tetragonal La (space group #139), substitutional Sr (SrLa), 1 in 36 by DFT (PBEsol) => N(E) within ~0.4 eV of E$_{F}$ 1.571 states/eV per atom
orthorhombic HfTiN (space group #65), neutral N vacancy (VN) (next to 2 Hf and 4 Ti), 24-atom cell by r2SCAN meta-GGA => N(E) within ~0.4 eV of E$_{F}$ 0.510 states/eV per atom
monoclinic InAl$_{3}$N$_{2}$As$_{2}$ (space group #6) by DFT (PBE) => N(E) within ~0.4 eV of E$_{F}$ 0.129 states/eV per atom
Nb2WMoS8 (space group Pmm2), Se substituting for S (next to 1 Nb and 2 W), 1 in 16 by r2SCAN+D3(BJ) => N(E) within ~0.4 eV of E$_{F}$ 0.397 states/eV per atom
trigonal Ga$_{5}$AlN$_{4}$P$_{2}$ (space group #156) by DFT (PBE) => N(E) within ~0.4 eV of E$_{F}$ 0.060 states/eV per atom
monoclinic CoNi$_{3}$GeSi$_{3}$ (space group #6) by DFT (PBEsol) => N(E) within ~0.4 eV of E$_{F}$ 0.305 states/eV per atom
A15 Nb$_{3}$Ga (space group #223) by DFT (PBEsol) => N(E) within ~0.4 eV of E$_{F}$ 1.255 states/eV per atom
L10 MnGa, under +1.5% of biaxial strain in the (001) plane by DFT (PBEsol) => N(E) within ~0.4 eV of E$_{F}$ 0.533 states/eV per atom, spin polarization near the Fermi level -35.38 %, largest atomic spin magnetic moment 2.361 μ_B
trigonal PbCdSnTe$_{3}$ (space group #156), neutral native Pb interstitial (Pb$_\text{i}$), 24-atom cell by DFT-LDA => N(E) within ~0.4 eV of E$_{F}$ 0.246 states/eV per atom
trigonal TaWC (space group #156), neutral Ta vacancy (VTa), 27-atom cell by DFT (PBEsol) => N(E) within ~0.4 eV of E$_{F}$ 0.431 states/eV per atom
TiSiGe (space group P2/c), neutral Si vacancy, 24-atom cell by DFT (PBE) => N(E) within ~0.4 eV of E$_{F}$ 0.518 states/eV per atom
trigonal TaWS$_{2}$Se$_{2}$ (space group #156) by rVV10 => N(E) within ~0.4 eV of E$_{F}$ 0.382 states/eV per atom
hexagonal Nb$_{3}$AlC$_{2}$ (space group #194), neutral Nb vacancy (VNb) (3-fold site), 48-atom cell by PW91 => N(E) within ~0.4 eV of E$_{F}$ 0.304 states/eV per atom
trigonal TaMoN$_{2}$ (space group #156), neutral H interstitial (H$_\text{i}$), 32-atom cell by RPBE => N(E) within ~0.4 eV of E$_{F}$ 0.374 states/eV per atom
trigonal Ag$_{9}$Au$_{5}$ (space group #156), Hg atom occupying an Au lattice site (HgAu) (site 4 of 5), 20% Hg by WC (remark: doubtful) => N(E) within ~0.4 eV of E$_{F}$ 0.283 states/eV per atom
cubic LiMg$_{2}$Ga (space group #225) by DFT (PBE) => N(E) within ~0.4 eV of E$_{F}$ 0.187 states/eV per atom
trigonal Si$_{2}$CGe (space group #156), As atom occupying a C lattice site (AsC) (site 1 of 2), 1 in 8 by DFT (PBEsol) => N(E) within ~0.4 eV of E$_{F}$ 0.156 states/eV per atom
Hf3TaS3Se5, Cl substituting for S (site 3 of 3) in a sheet, 16.7% Cl by DFT (PBE) => N(E) within ~0.4 eV of E$_{F}$ 0.306 states/eV per atom
LaTiGe2 (space group Cmcm), neutral Ge vacancy (5-fold site), 32-atom cell by r2SCAN meta-GGA => N(E) within ~0.4 eV of E$_{F}$ 0.692 states/eV per atom
cubic Mo (space group #229), substitutional Hf (HfMo), 1 in 32 by DFT (PBEsol) => N(E) within ~0.4 eV of E$_{F}$ 0.637 states/eV per atom
TiNb2TaC4 (space group P2/m), W substituting for Ta, 1 in 4 by DFT (PBEsol) => N(E) within ~0.4 eV of E$_{F}$ 0.340 states/eV per atom
hcp Cu, substitutional Zn (ZnCu), under -1.2% of biaxial strain in the (0001) plane, 6.25% Zn by r2SCAN meta-GGA => N(E) within ~0.4 eV of E$_{F}$ 0.296 states/eV per atom
orthorhombic ordered TiSi$_{0.75}$Ge$_{0.25}$ (space group #65), Sc atom occupying a Ti lattice site (ScTi) (site 1 of 2), 6.25% Sc by DFT-LDA => N(E) within ~0.4 eV of E$_{F}$ 0.599 states/eV per atom
tetragonal Ag$_{3}$Al$_{4}$ (space group #139) by r2SCAN meta-GGA (remark: doubtful) => N(E) within ~0.4 eV of E$_{F}$ 0.281 states/eV per atom
rhombohedral TaMoCN (space group #160), Ge atom occupying a C lattice site (GeC), 1 in 7 by DFT (PBEsol) => N(E) within ~0.4 eV of E$_{F}$ 0.394 states/eV per atom
Bi15Sb (space group R3m) by r2SCAN+D3(BJ) (remark: doubtful) => N(E) within ~0.4 eV of E$_{F}$ 0.129 states/eV per atom
hexagonal NbWMo$_{2}$Se$_{8}$ (space group #187), Bi atom occupying a Se lattice site (BiSe) (site 4 of 4), 1 in 24 by LAK => N(E) within ~0.4 eV of E$_{F}$ 0.354 states/eV per atom
hexagonal VNbS$_{4}$ (space group #187) by DFT (PBEsol) => N(E) within ~0.4 eV of E$_{F}$ 0.597 states/eV per atom, spin polarization near the Fermi level -11.16 %, largest atomic spin magnetic moment 0.663 μ_B
orthorhombic TaMoSe$_{4}$ (space group #59) by r2SCAN+rVV10 (remark: doubtful) => N(E) within ~0.4 eV of E$_{F}$ 0.453 states/eV per atom
trigonal ordered Sn$_{0.125}$Si$_{0.875}$ (space group #156), In atom occupying a Si lattice site (InSi) (site 1 of 7), 1 in 28 by WC => N(E) within ~0.4 eV of E$_{F}$ 0.119 states/eV per atom
cubic LiGa$_{3}$ (space group #221), Hf atom occupying a Li lattice site (HfLi), 1 in 8 by DFT (PBEsol) => N(E) within ~0.4 eV of E$_{F}$ 0.349 states/eV per atom
trigonal Nb$_{4}$BCP$_{2}$ (space group #164), neutral C-on-P antisite defect (CP), 32-atom cell by DFT (PBEsol) => N(E) within ~0.4 eV of E$_{F}$ 0.261 states/eV per atom